HfGeO4 [I41/amd, no. 141] by PBEsol -> hole mass (harmonic mean over directions) 2.311 m_e, shear modulus (Hill average) 91.61 GPa, Young's modulus (Hill average) 240.9 GPa, elastic constant C11 384.9 GPa, elastic constant C12 83.35 GPa
Cd3PBr2Cl [Pm, no. 6] by TASK -> hole mass (harmonic mean over directions) 0.422 m_e
Cu2Al2SSe3 [C2] by mTASK -> hole mass (harmonic mean over directions) 0.837 m_e
AlInZnSeTe3 [P1, no. 1] by vdW-DF2 -> hole mass (harmonic mean over directions) 0.250 m_e
ordered Cs0.5Rb0.5Au [P4/mmm, no. 123] by OFR2 -> hole mass (harmonic mean over directions) 0.165 m_e
Pb3SrTe4 [Cmmm, no. 65] by mBJ (remark: doubtful) -> hole mass (harmonic mean over directions) 0.170 m_e
ScTlFr2Cl6 [Fm-3m, no. 225] by PBEsol -> hole mass (harmonic mean over directions) 0.662 m_e, shear modulus (Hill average) 7.62 GPa, Young's modulus (Hill average) 20.47 GPa, elastic constant C11 48.31 GPa, elastic constant C12 8.29 GPa
CuKTe [Cmcm, no. 63] by LDA -> hole mass (harmonic mean over directions) 0.633 m_e
KBa2SbO [P4/mmm] by mBJ -> hole mass (harmonic mean over directions) 0.379 m_e
Pt2HfS3Se3 [Cm, no. 8] by r²SCAN+D3(BJ) -> hole mass (harmonic mean over directions) 0.372 m_e
AgScO2 [P63/mmc, no. 194], (0001)-plane biaxial strain: -0.5% by r2SCAN -> hole mass (harmonic mean over directions) 1.502 m_e, energy relative to the unstrained cell 0.745 meV/atom, mean in-plane stress, positive in tension -1.242 GPa
BeRbCl3 [Cmc21, no. 36] by r2SCAN -> hole mass (harmonic mean over directions) 2.004 m_e